Fe1 Si1 U1 (No. 62)
functional: DFT (r2SCAN)
density of states within about 0.4 eV of the Fermi level: 1.430 states/eV per atom

Al6 Au1 Pd5 (No. 10), Ag at the Pd position (Ag_Pd) (site 2 of 3), sublattice concentration 1/20
functional: OFR2
density of states within about 0.4 eV of the Fermi level: 0.279 states/eV per atom

LaFe (R-3m), Ca substituting for La, 1 in 14
functional: DFT (PBEsol)
density of states within about 0.4 eV of the Fermi level: 1.214 states/eV per atom
spin polarisation near the Fermi level: -4.91 %
net spin moment of the cell: 16.59 μB
largest spin moment on one atom: 1.218 μB

1T-SiTe2 (P-3m1), Ir substituting for Si, 1 in 9
functional: r²SCAN+rVV10
density of states within about 0.4 eV of the Fermi level: 0.356 states/eV per atom

La8Co3Pd (R-3m)
functional: WC
density of states within about 0.4 eV of the Fermi level: 1.014 states/eV per atom

S7 Sc5 (No. 12)
functional: DFT (LDA)
density of states within about 0.4 eV of the Fermi level: 0.260 states/eV per atom

ordered SnS0.75Se0.5Te0.75 (No. 156), neutral antisite S on the Sn sublattice (S_Sn) (site 1 of 4), 36-atom host supercell
functional: HSE06+D3(BJ)
density of states within about 0.4 eV of the Fermi level: 0.120 states/eV per atom

Ba1 Co1 Ga6 (No. 123), Zn at the Ga position (Zn_Ga) (next to 5 Ga), Zn doping level: 16.7%
functional: vdW-DF-cx
density of states within about 0.4 eV of the Fermi level: 0.568 states/eV per atom

A15 Mo3Si
functional: MS-B86bl
density of states within about 0.4 eV of the Fermi level: 0.479 states/eV per atom

SrIr2Si2 (I4/mmm), neutral Si-on-Ir antisite, 45-atom cell
functional: DFT (PBEsol)
density of states within about 0.4 eV of the Fermi level: 0.343 states/eV per atom

La2PtAu3Al4 (P-4m2), neutral Au-on-La antisite, 30-atom cell
functional: DFT (r2SCAN)
density of states within about 0.4 eV of the Fermi level: 0.472 states/eV per atom

TiCo2Pt (P42/mmc), neutral Pt-on-Ti antisite, 32-atom cell
functional: DFT (PBEsol)
density of states within about 0.4 eV of the Fermi level: 0.976 states/eV per atom
spin polarisation near the Fermi level: -40.30 %
net spin moment of the cell: 16.28 μB
largest spin moment on one atom: 1.221 μB

In2 Ni1 Rh4 Zn1 (No. 123)
functional: DFT (PBEsol)
density of states within about 0.4 eV of the Fermi level: 0.739 states/eV per atom
spin polarisation near the Fermi level: -34.88 %
shear modulus (Hill average): 66.52 GPa
Young's modulus (Hill average): 179.1 GPa
elastic constant C11: 310.8 GPa
elastic constant C12: 99.91 GPa

Pd5 Te1 Y1 (No. 123), neutral Y self-interstitial (Y_i), 28-atom host supercell
functional: DFT (r2SCAN)
density of states within about 0.4 eV of the Fermi level: 0.339 states/eV per atom

Cu1 Nb1 Sb3 Ta1 (No. 24)
functional: optB86b-vdW
density of states within about 0.4 eV of the Fermi level: 0.563 states/eV per atom

Co1 Fe2 Pt3 (No. 123), Ni at the Co position (Ni_Co), Ni doping level: 25%
functional: AM05
density of states within about 0.4 eV of the Fermi level: 0.977 states/eV per atom
spin polarisation near the Fermi level: -47.83 %
net spin moment of the cell: 34.38 μB
largest spin moment on one atom: 2.980 μB